Calculated properties

1. splitting of HfCl(g) into atomic hafnium and atomic chlorine: PBE0-D3(BJ)//ωB97X-D3(BJ) (remark: not checked against measurements; an atom's spin-orbit lowering may be too small) BDE at 0 K 5.04 eV
2. H2O* + I* → HI* + OH* on Al3Sc(111) (Al/Sc termination): optB88-vdW//rev-vdW-DF2 (remark: the same calculation in rev-vdW-DF2 missed its lab check) activation barrier with respect to the separately adsorbed reactants 0.89 eV
3. a-InGaZnO4 with a surface OH coverage of 6.9 per nm², bis(ethylcyclopentadienyl)ruthenium adsorbed on a full inhibitor layer of (dimethylamino)trimethylsilane (bound by SiMe3(NMe2) + H* → SiC3H9* + C2H7N; 3.4 per nm²), less one molecule per cell,, 1.16 nm² supercell: rev-vdW-DF2//r2SCAN+rVV10 (remark: not checked against measurements; one patch of a glass that a learned potential made; the slab has a lower form) adsorption energy for molecular (undissociated) adsorption, negative if favorable -0.68 eV
4. reaction Mo(N(CH3)2)2(NH2)* → Mo(HN(CH3)2)(N(CH3)2)(NH)* on Mo/N-terminated β-Mo2N(001): harmonic transition-state theory on optB88-vdW//rev-vdW-DF2 (remark: the same calculation in rev-vdW-DF2 missed its lab check on barriers) log₁₀ of the forward rate constant kf (s⁻¹) at 200 °C 1.6, log₁₀ of the forward rate constant kf (s⁻¹) at 300 °C 3.6, log₁₀ of the forward rate constant kf (s⁻¹) at 400 °C 4.9, log10 of the reverse rate coefficient in s⁻¹ at 300 °C 6.5
5. pristine C54-TiSi2(001), MoOF4 adsorbed, 1.57 nm² supercell: RPBE//r2SCAN+rVV10 (remark: not checked against measurements; a lower, reacted state exists; the slab has a lower form) adsorption energy for molecular (undissociated) adsorption, negative if favorable -1.57 eV
6. hydroxylated β-Ga2O3(010), with 5.8 terminal OH and 5.8 bridging OH per nm², surface Ga atom (bonded to 4 O, and to N of the adsorbate; 1.8 Å below the adsorbate-free surface's top heavy atom) beside the adsorbed product of the step OH* + aniline → NHPh* + H2O, coverage 0.73 per nm²: r2SCAN ΔSCF on r2SCAN+rVV10 geometries (remark: its lab check passed, but had no case like this; its calibration, in a metal, may not carry over; the product may have lower forms) gallium 2p3/2 ionisation energy referred to the adsorbate-free surface's vacuum level after calibration against a single measured line 1122.22 eV
7. gaseous GaMe2(NH3), name: amminedimethylgallium: ωB97M-V//ωB97X-D3(BJ) cation relaxation energy (E_relaxed − E_neutral geometry) -1.16 eV, E_anion(relaxed, weakly bound fragments) − E_anion(neutral geometry) -0.51 eV
8. gaseous TaBr2, name: tantalum dibromide: ωB97M-V//ωB97X-D3(BJ) (remark: the doublet is spin-contaminated, so the true gap may differ much; a ground state's spin is unsure) electronic energy difference E(doublet) − E(quartet) 0.00 eV
9. reaction Cu(Cp)* → Cu* + (Cp)* on Al-terminated θ-CuAl2(001): harmonic transition-state theory on optB88-vdW//rev-vdW-DF2 (remark: the same calculation in rev-vdW-DF2 missed its lab check on barriers; the surface itself rearranges; the saddle has no imaginary mode on a rigid slab) log10 of the site-normalized backward rate constant in s⁻¹ at unit coverages, 300 °C 9.4
10. amorphous In-Zn mixed oxide with a molar In-to-Zn ratio of 1:2, Zn atom (bonded to 4 O; 3.05 Å from the defect) at interstitial H (charge -1; as H on metal; nearest metals Zn at 1.5 Å, In at 2.2 Å, Zn at 2.5 Å, In at 2.6 Å and Zn at 2.8 Å): DFT (r2SCAN) (remark: not checked against measurements; a learned potential made the glass; usually not the lowest form at this charge; includes a lasting rearrangement of the glass; without the cell's charged background, about 0.2 eV higher per unit of positive charge; with the core hole its sign may differ) initial-state Zn 1s core-level binding energy shift relative to the Zn average in the defect-free film 0.23 eV, initial-state Zn 1s core-level shift (CLS) from the same atom's binding energy in the pristine structure -0.17 eV
11. bond cleavage in gaseous SiH3(SH)⁻ yielding SiH2(SH)⁻ and a neutral H atom: ωB97M-V//ωB97X-D3(BJ) (remark: not checked against measurements; the ion is at best metastable) dissociation energy at 0 K 1.50 eV
12. (111) surface of iridium with 25% of its fcc hollows occupied by oxygen in a 2×2 superstructure, Cl atom (bonded to Hf; one of 2 alike) of intact adsorbed HfCl4, θ = 0.98 nm⁻²: r2SCAN on r2SCAN+rVV10 geometries ground-state QTAIM charge of Cl -0.60 e, final-state Bader charge of Cl, including the core-hole charge 0.06 e, increase in the adsorbate's Bader electron population with the core hole (an overestimate of the charge transfer) 0.49, max–min spread in initial-state Cl 2p3/2 chemical shifts among like atoms 0.15 eV